First-principles data

- amorphous WSi₂ with one added Mg atom, relaxed from the largest voids, site-averaged: RPBE on r²SCAN geometries (remark: the same calculation in r2SCAN missed its lab check; a learned potential made the glass; other atoms move most in some hops; single hops understate the barrier to diffusion) smallest single-jump activation barrier 1.07 eV, solution energy at the easiest hop's saddle against bulk Mg 1.14 eV